compound  symmetry  method  mean distance from Ta to its 14 nearest neighbours [Å]
TaW2Sn  Ama2  r²SCAN  3.003
Ta-Nb-W compound Ta₃NbW₅  Imm2  r²SCAN  2.988
Ta-V-Pt compound TaV₂Pt  Ama2  PBEsol  2.858